Task: estimate the r2SCAN+rVV10 result for a surface Ru atom (bonded to 2 O and 9 Ru, and to Ti of the adsorbate; 1.3 Å below the adsorbate-free surface's top heavy atom) beside the adsorbed product of the step TiCl4 → TiCl3* + Cl* on Ru(0001) surface with a 1/4 ML p(2×2) oxygen adlayer in hcp hollow sites (θ = 0.99 nm⁻²) (remark: the product may have lower forms).
Answer: shortest Ru–O bond length 2.15 Å, longest Ru–O bond length 2.22 Å, minimum bond distance r_min(Ru–Ru) 2.53 Å, d_max(Ru–Ru) 2.80 Å and r(Ru_surf–Ti_ads) 2.66 Å